First-principles data

crystal	space group	system	functional	remark	result
N vacancy near the interface of Si3N4 on the polar faces of Al0.25Ga0.75N	-	3.3 Å into Al0.25Ga0.75N from interface 2, N-polarity (000-1) face of Al0.25Ga0.75N touching Si3N4, 1 bonds to Al and 3 to Ga	HSE06	one site in one model	net spin moment, q = +3 0.00 μ_B; minimum cross-vacancy Al-Ga distance, q = +3 3.64 angstrom
the reaction CH3NC(CH2)NCH* → CH3NCCH2* + HCN* on Ru(10-11)	-	-	optB88-vdW//rev-vdW-DF2	the same calculation in rev-vdW-DF2 missed its lab check	reaction barrier measured from the adsorbed reactant 0.51 eV
gaseous Ga2(NiPr2)2H4 in the saturated vapor over solid Ga2(NiPr2)2H4	-	hypothetical molecular crystal built by substitution into the Al analogue's structure, C2/c, 2 f.u. per primitive cell	PBE0-D4//rev-vdW-DF2	the same calculation in rev-vdW-DF2 missed its lab check on differences between like compounds; melting and decomposition are ignored; this method overstates metal-organics' vapor pressures, on average over tenfold; a very soft mode may overstate the entropy and pressure	yi at T_sat(1 Torr) 1
the gas-phase reaction Pt(guan)2 → Pt(guan) + guan	-	guan: N,N'-diisopropyl-2-dimethylamidoguanidinato	a collision-limit estimate on r²SCAN-D4//PBE0-D3(BJ)	not checked against measurements	common logarithm of an upper bound on the high-pressure-limit rate constant in s⁻¹ at 200 °C -25.7; common logarithm of an upper bound on the high-pressure-limit rate constant in s⁻¹ at 300 °C -17.3; common logarithm of an upper bound on the high-pressure-limit rate constant in s⁻¹ at 400 °C -11.4
tricarbonyl(2,3-dimethylbutadiene)ruthenium adsorbed on hydroxylated α-Al2O3(0001), with 15.3 bridging OH per nm²	-	coverage 0.73 per nm², intact	r²SCAN+rVV10	not checked against measurements	energy of adsorption, negative when adsorption is favorable -0.76 eV
Ni in place of one W atom 3.1 Å below the Si-terminated tetragonal WSi2(112) surface	-	-	BEEF-vdW on rescaled rev-vdW-DF2 geometries	the same calculation in rev-vdW-DF2 missed its lab check on pure metals	energy change on replacing one W with Ni (solid W and ferromagnetic solid Ni reservoirs) 0.84 eV; seg. energy (ref. like site at depth 5.1 Å, negative favors this site) -0.52 eV
rutile SnO2	-	diffusion of interstitial lithium, path: the lowest for long-range travel along one line, charge +1	HSE06	not checked against measurements	Em 0.14 eV; volume of migration, defined as +∂Em/∂p -0.6 Å^3; slope of migration energy vs. tensile biaxial strain in the (001) plane -4 meV/%; min. dE_m/dε over orientations (uniaxial stress ∥ [100], tensile ε > 0) -18 meV/%; max. dE_m/dε over orientations (uniaxial stress ∥ [100], tensile ε > 0) 16 meV/%
adatom of H on free-standing monolayer WS2 (2H) under 2% biaxial tension	-	-	dielectric-dependent range-separated hybrid r²SCAN	-	ground-state charge for electron chemical potential at midgap 1 e; highest stable charge state 1 e; minimum stable charge state -1 e
NiSi2	Fm-3m	interstitial silicon	RPBE	the same calculation in r2SCAN missed its lab check on diffusion in compounds; its lowest form is Si on Ni's site plus Ni interstitial	Em 0.83 eV; Em relative to the lowest metastable minimum on the path 0.51 eV
polar orthorhombic Hf0.5Zr0.5O2 with Ge substituting for 3.12% of the cations	-	fully relaxed, one Zr16Hf15GeO64 special quasirandom structure (SQS), single-domain, x_1 along the long axis and x_3 along P, with P referenced to fluorite	PBEsol	not checked against measurements	elastic stiffness constant C11 351 GPa; elastic stiffness constant C22 379 GPa; elastic stiffness constant C33 376 GPa; elastic stiffness constant C23 129 GPa; elastic stiffness constant C13 108 GPa; elastic stiffness constant C12 137 GPa
Al–Al pair (neutral atoms, isolated)	-	lowest-lying state found, unrestricted orbitals	scalar-relativistic r²SCAN	-	S² expectation value at an internuclear distance of 1.4 Å 2.02; S² expectation value at an internuclear distance of 1.5 Å 2.02; S² expectation value at an internuclear distance of 1.6 Å 2.02; S² expectation value at an internuclear distance of 1.8 Å 2.02; S² expectation value at an internuclear distance of 2 Å 2.02; S² expectation value at an internuclear distance of 2.2 Å 2.02
amorphous WO3 with 4.1 OH/nm² (model of the native oxide on W)	-	reaction O-H* + MoO2Cl2 → O-MoO2Cl* + HCl at a full inhibitor layer of acetic acid (bound by AcOH + OH* → C2H3O2* + H2O; 3.4 per nm²), A = 1.46 nm², P = 10 Pa	transition-state theory on HSE06-D3(BJ)//r²SCAN+rVV10	not checked against measurements; one patch of a glass that a learned potential made; with estimated vibrations	log10 k in s⁻¹ for the product desorption step at 400 °C 13.1
Y5Si3H	P63/mcm	r2SCAN-relaxed structure	r²SCAN	a lower, magnetic state may exist	product of bulk resistivity and electron mean free path for current along a, with constant mean free path 42.9 ×10⁻¹⁶ Ω m²; resistivity–mean free path product for transport along c, constant-λ approximation 21.2 ×10⁻¹⁶ Ω m²; resistivity × mean free path (constant MFP, based on direction-averaged conductivity) 32.0 ×10⁻¹⁶ Ω m²
amorphous phase of In-Ga-Zn-O with 2:1:1 cation stoichiometry	-	In atom (neighbours O at 2.03, 2.04 and 2.09 Å; H at 1.75 Å; nearest metal Zn at 3.21 Å; 1.75 Å from the defect) at interstitial H (charge -1; as H on metal; nearest metals In at 1.7 Å, In at 2.1 Å, Zn at 2.5 Å, In at 3.2 Å and In at 3.4 Å)	r²SCAN ΔSCF	not checked against measurements; a learned potential made the glass; usually not the lowest form at this charge; includes a lasting rearrangement of the glass; without the cell's charged background, about 0.2 eV higher per unit of positive charge	In 3d XPS binding energy shift vs. the mean over In atoms in the defect-free film 0.14 eV
Si–O bond cleavage in Si(OH)F2-OSiH3 (a cluster model of SiO2) by H3PO4 in aqueous solution	-	3 additional explicit water molecules, 1 M etchant, associative mechanism	DLPNO-CCSD(T)/CBS//B3LYP-D4 plus ωB97M-V/SMD solvation	this method missed its lab check	ΔG‡(25 °C, largest rise from reactants or any earlier minimum) 58.6 kJ mol⁻¹; lg(k/s⁻¹) per bond from Eyring theory at 25 °C and c(etchant) = 1 mol/L 2.5
an adlayer of atomic N on Co/Si-terminated CoSi(100)	-	1.17 nm² cell	rev-vdW-DF2	not checked against measurements; the surface itself rearranges; at best metastable in rev-vdW-DF2; may be far too high, as forms that rebuild the surface were set aside	adlayer formation energy per adsorbate at 11.1/nm², with gas-phase N2 as the reference state 0.04 eV; adlayer formation energy per adsorbate at 12.8/nm², with gas-phase N2 as the reference state 0.06 eV
an O vacancy near the interface of amorphous Al2O3 on bixbyite In2O3(001)	-	2.4 Å into the bixbyite In2O3 from interface 1, at a site bonded to 4 In, Fermi level at the VBM of bixbyite In2O3, against O2 molecules	HSE06	one site in one model; not checked against measurements	E^f (q = +2) -1.59 eV; E^f (q = +1) 1.27 eV; E^f (q = 0) 3.95 eV
MoN(CO)3 adsorbate on the mixed molybdenum/nitrogen termination of beta-Mo2N(001)	-	-	optB88-vdW//rev-vdW-DF2	the same calculation in rev-vdW-DF2 missed its lab check	reaction energy of formation from solid molybdenum and the gases CH4, H2O, NH3 and H2 3.33 eV
gaseous MoMeF5	-	name: pentafluoro(methyl)molybdenum	binary-encounter-Bethe (BEB) theory on Hartree-Fock orbitals with an ωB97M-V threshold	not checked against measurements; Hartree-Fock's electronic state may differ from DFT's	total electron ionization cross section at 12 eV 0.00307 Å²; total electron ionization cross section at 15 eV 0.194 Å²; total electron ionization cross section at 20 eV 1.01 Å²; total electron ionization cross section at 30 eV 4.23 Å²; total electron ionization cross section at 50 eV 7.91 Å²; total electron ionization cross section at 70 eV 9.53 Å²
ZrO2 in the tetragonal P42/nmc structure with Sc replacing 6.25% of the cations, charge-balanced by vacancies on 1.56% of the O sites	-	-2% biaxial strain relative to the polar phase's (001) plane, lowest-energy orientation for this phase, one Zr30Sc2O63 SQS cell	r²SCAN+rVV10	-	cell volume per cation 32.68 Å^3; half the trace of the in-plane stress tensor (tensile positive) -7.0 GPa
amorphous HfF4	-	ligand transfer F* + Hacac → acac* + HF, which hands acac to a top Hf atom (originally bonded to 6 F), 1.39 nm² cell	r²SCAN+rVV10	this method missed its lab check on barriers; a higher saddle may lie on the way; one site of one small amorphous model	intrinsic barrier from the adsorbed state 0.76 eV; transition state energy with respect to the separated reactants -1.06 eV; backward barrier from the adsorbed product state 0.17 eV; overall activation barrier including product desorption (maximum energy increase from any state to a subsequent one) 1.01 eV
Si3Ge (P-4m2) with Sb on 2.08% of the Si sites (7.5×10²⁰ cm⁻³)	-	ordered alloy, periodic array of neutral dopants, site beside 2 Si and 2 Ge, at the undoped r2SCAN lattice, site symmetry mm2, no spin-orbit coupling	HSE06 on r²SCAN geometries	not checked against measurements; another form is close in energy, and other methods may prefer it	shift of the valence band maximum on doping, referenced to the host atomic cores -0.040 eV; valence-band-edge spectral weight after doping 99 %; Sb contribution to the valence band maximum 2.9 %; CBM shift upon doping, with host-core alignment -0.086 eV; retained spectral weight at the conduction band minimum (CBM) 99 %; Sb character at the bottom of the conduction band 3.5 %
monoclinic HfO2	P21/c	interstitial H next to interstitial O, charge 0, spin 1/2, about C1 symmetry, nucleus: Hf with 7 O at 2.03 to 2.26 Å, 2.19 Å from the atom with the most spin	PBEsol on HSE06 geometries	this charge is never the stable one; the isotropic part lacks core polarization	isotropic hyperfine coupling constant of ¹⁷⁷Hf -11.9 MHz; ¹⁷⁷Hf anisotropic hyperfine parameter b (A∥ = a + 2b) -0.53 MHz
M-phase (P21/c) HfO2 (-111) film with 6 layers of metal ions and vacuum on both sides	-	bare, doped with 1 Al for Hf and 1 interstitial H per 44 Å² cell, dopants in the second cation layer	r²SCAN+rVV10	not checked against measurements	average ECN of Al 5.4; average nearest-neighbor bond length of Al 1.931 angstrom; average Bader charge of Al 2.52 e; shortest aluminum–hydrogen distance 2.26 angstrom; mean bond-vector change far from the dopant atoms 0.01 angstrom
amorphous Ga-Zn oxide (Ga:Zn = 1:5)	-	Zn atom (bonded to 4 O; 3.98 Å from the defect) at an O vacancy (charge 0; the missing O was bonded to 4 Zn; nearest metals Zn at 1.5 Å, Zn at 1.6 Å, Zn at 2.3 Å, Zn at 2.4 Å and Zn at 3.6 Å)	r²SCAN	not checked against measurements; a learned potential made the glass; with the core hole its sign may differ	Zn 1s binding energy shift in the initial-state approximation, relative to the Zn mean in the pristine film 0.23 eV; Zn 1s BE shift (initial state only, same atom, defective minus pristine) -0.01 eV
rutile modification of TiO2	-	C2 phase, epitaxially strained in the (100) plane to match MoO2, axes of the ideal rutile parent cell	LDA	the same calculation in PBEsol on the r2SCAN+rVV10 structure missed its lab check; one mode may be slightly unstable	electronic contribution to the permittivity along a 6.82; electronic dielectric constant ε∞ along b 7.23; ε∞ (E ∥ c) 8.86
GeSi3	P-4m2	substitutional nitrogen impurity at the germanium site, alloy with an ordered atomic arrangement	HSE06	this method missed its lab check on levels	ZPL position for electron capture by a center of charge +1 0.62 eV; structural relaxation energy after a defect of charge +1 captures an electron 0.43 eV; average vibrational quantum for electron capture by a centre of charge +1 13 meV; lower bound on the Huang–Rhys factor S for electron capture in charge state +1 33.1; classical barrier for nonradiative electron capture in the +1 charge state 0.02 eV
a-SiBCN containing 8 at.% H (Si28B24N54C8H10 cell)	-	reaction Si-N + NH3 → Si-NH2 + H-N of one molecule with one Si-N bond, at one 1.71 Å bond picked for a low transition state, with the attacked Si bonded to 2 N and 1 C, and the leaving N to 3 Si at angles of 112° and 114° to the bond, before the molecule comes	r²SCAN+rVV10	the glass is a bond-switching model	net Bader charge of the silicon atom under attack 2.78 e; net Bader charge on the departing N -2.30 e
GeH(GeH3)2-H + H2O2 reaction (Ge–H oxidation, aqueous, Ge cluster model)	-	one-step oxidation pathway at c_etchant = 1 M, model with 4 additional explicit H₂O	ωB97M-V/SMD//B3LYP-D4	this method missed its lab check	relative Gibbs energy of the pre-reactive complex (25 °C, separated reactants as zero) 26.7 kJ mol⁻¹; relative free energy of the product complex (PC) at 25 °C, with the sum of the isolated reactants set to zero -336.5 kJ mol⁻¹
an isolated pair of neutral Ga and Ta atoms	-	lowest electronic state found, head-on collision, by centre-of-mass energy	scalar-relativistic Hartree-Fock	not checked against measurements	distance of closest approach at 300 eV 0.881 angstrom; distance of closest approach at 1000 eV 0.658 angstrom; distance of closest approach at 3000 eV 0.4829 angstrom
the reaction SiCl* → Cl* + Si* on Si-terminated TiSi(210) (axes b < c < a)	-	-	RPBE//rev-vdW-DF2	not checked against measurements	reaction energy with each species adsorbed separately -0.32 eV
one F atom filling a single Ti vacancy 1.3 Å beneath the Al-terminated (110) facet of Al3Ti	-	structural relaxation displaces fluorine from the site	r²SCAN+rVV10 on rescaled rev-vdW-DF2 geometries	the same calculation in rev-vdW-DF2 missed its lab check on pure metals; metastable, as the impurity lies lower away from the site	F_Ti defect formation energy with chemical potentials fixed by gas-phase HF minus ½ H2 for F and the elemental solid for Ti 1.18 eV; seg. energy (ref. like site at depth 4.0 Å, negative favors this site) -0.68 eV